First-principles data

| compound | space group | system | functional | remark | ΔE relative to the Cm ordered structure (42% unlike pairs) [meV atom⁻¹] |
|---|---|---|---|---|---|
| SnSi3Ge4 | Cm | Cm order with 46% unlike pairs | MACE-MPA-0 (machine-learned potential) | - | -3.821 |
| Zn4SSe3 | Cc | - | MS2 | doubtful: it includes the strain energy of another functional's geometry | 0.096 |